Simulation summary

A Ge_Al center (site 1 of 3) in Ru2Ni3PtAl6 (P4/mmm) (x_Ge = 4.17%) was studied in DFT (PBEsol), where its electronic density of states near the Fermi level (within about 0.4 eV) equals 0.402 states/eV per atom. Zn2In4Se5S3 (Pm) was studied in rev-vdW-DF2, where its V/N equals 25.3 A^3/atom. Within r2SCAN+rVV10, Hf2PtS3Se3 (Cm) (remark: doubtful) is found to have an electron band mass of 0.98 m_0. A (100) film of CaScTaIr2 (about 9 Å thick, with Cu for the outermost Ir) was studied in hybrid DFT (HSE06), where its net magnetic moment μ equals 0.17 μB/atom. Within DFT (r2SCAN), VMnFeCo (F-43m) (remark: doubtful) is found to have a V/N of 12.3 A^3/atom. A Te_As center (next to 3 Ga and 1 In) in InGa2PAs2 (Cm) (sublattice concentration 1/12) was studied in DFT (PBEsol) (remark: doubtful), where its substitution energy E_sub equals 0.80 eV. LaScPd2 (P4/mmm) was studied in DFT (PBEsol), where its Debye temperature Θ_D from the average sound velocity equals 211.8 K. The (100) surface of BaSr2CaSb2O (I4mm) (4.9 Å film) was studied in DFT (r2SCAN), where its E_surf equals 0.55 J m-2. A (0001)-oriented surface of BeO (P63/m) (t_film = 6.9 Å) was studied in hybrid DFT (HSE06), where its E_surf equals 1.25 J m-2. Within r2SCAN+D3(BJ), a sheet of BiInSb2Te6 (Pm) (1 layer) is found to have a cleaving energy of 0.33 J m-2. A (1 0 0)-oriented surface of MgLaY (I4mm) (t_film = 7.5 Å) was studied in DFT (r2SCAN), where its calculated band-gap energy equals 0.00 eV. Within hybrid DFT (HSE06), Cu substituting for Co in BaCoGa6 (P4/mmm) (1 in 4) is found to have an electronic density of states near the Fermi level (within about 0.4 eV) of 0.316 states/eV per atom.